Cu3TaTe4 in P-43m, gap: HSE06, wavelength: 1550, thickness: 500 / r2SCAN+rVV10 with independent particles and HSE06's gap, at 1550 nm / n at 1550 nm (for ħω < direct Eg): 3.10 / birefringence at 1550 nm (if below the direct band gap): 0.000